the gas-phase dissociative ionization e⁻ + GaH2Et → GaH2⁺ + C2H5 + 2 e⁻ was studied in r²SCAN-D4//ωB97X-D3(BJ) (remark: not checked against measurements), where its thermochemical onset at 0 K equals 9.90 eV.
ZrAu3 (Pmmn) (with the a axis shorter than b) was studied in PBEsol + Boltzmann transport (remark: the same calculation in r2SCAN missed its lab check), where its ρ_a(295 K), phonon-limited equals 28.2 micro-ohm cm, its phonon-limited electrical resistivity along b at 295 K equals 17.1 micro-ohm cm, its electrical resistivity due to phonon scattering at 295 K, current along c equals 40.1 micro-ohm cm and its ρ_ph,avg at 295 K (average over directions) equals 25.2 micro-ohm cm.
Within r²SCAN+rVV10, the reaction S-S + HF → S-F + H-S of one molecule with one S-S bond in GeS2 (amorphous) (at one 2.06 Å bond picked for a low transition state, with the attacked S bonded to 2 S, and the leaving S to 1 S and 1 Ge at an angle of 96° to the bond, in the product) (remark: a learned potential made the glass) is found to have a partial charge of the attacked sulfur from Bader analysis of 0.59 e, a Bader charge q(S) of the leaving atom of -0.32 e, a net Bader charge on the reacting molecule's F of -0.66 e and a QTAIM charge of the transferred H atom of 0.02 e.
the isolated neutral Fe–Re diatomic system (lowest electronic state found, head-on collision, vs. center-of-mass energy) was studied in scalar-relativistic CCSD(T) (remark: not checked against measurements; lacks spin-orbit coupling, which matters here; less sure, as one determinant describes the pair poorly), where its classical turning point at 1 eV equals 1.884 Å and its classical turning point at 3 eV equals 1.681 Å.
A C atom (bonded to 3 H and Si; one of 3 alike) of intact adsorbed SiMe3(NMe2) on clean (100) surface of germanium with p(2×2) ordering of buckled dimers (at a coverage of 0.78/nm²) was studied in PBEsol ΔSCF on r²SCAN+rVV10 geometries (remark: its lab check passed, but had no case like this), where its E_B(C 1s) (adsorbate-free surface E_vac = 0, calibrated to one experimental line) equals 289.47 eV.
Within harmonic transition-state theory on optB88-vdW//rev-vdW-DF2, the cleavage of adsorbed CH3CH2CH2 into adsorbed CH3CHCH2 and one H adatom on the Si-terminated (021) face of TiSi2 in the C49 structure (lattice constants ordered a < c < b) (remark: the same calculation in rev-vdW-DF2 missed its lab check on barriers) is found to have a log10 of the forward rate coefficient in s⁻¹ at 200 °C of -2.0, a log10 of the forward rate coefficient in s⁻¹ at 300 °C of 0.5, a log10 of the forward rate coefficient in s⁻¹ at 400 °C of 2.3 and a log10 of the reverse reaction rate per site in s⁻¹ at unit coverages and 300 °C of 3.5.
CH2CH(ads) → CH2(ads) + CH(ads) on Si-terminated t-MoSi2(112) was studied in harmonic transition-state theory on r²SCAN+rVV10//rev-vdW-DF2 (remark: the same calculation in rev-vdW-DF2 missed its lab check on barriers; the surface itself rearranges), where its log10 of the forward rate coefficient in s⁻¹ at 200 °C equals 5.5, its log10 of the forward rate coefficient in s⁻¹ at 300 °C equals 6.6, its log10 of the forward rate coefficient in s⁻¹ at 400 °C equals 7.3 and its log10 of the reverse reaction rate per site in s⁻¹ at unit coverages and 300 °C equals 3.2.
Within PBE0-D3(BJ)//ωB97X-D3(BJ), the ionizing collision of an electron with a free GeFCl2 molecule producing GeCl2 + F⁺ + 2e (remark: not checked against measurements) is found to have a thermochemical onset at 0 K of 20.57 eV.